| Formula | Space group | Functional | Formation energy from the elements [eV per atom] |
|---|---|---|---|
| Ta2MoWS8 | Pmm2, no. 25 | r²SCAN+rVV10 | -1.14 |
| Cd6NiPtAu4 | I4/mmm | r²SCAN | -0.17 |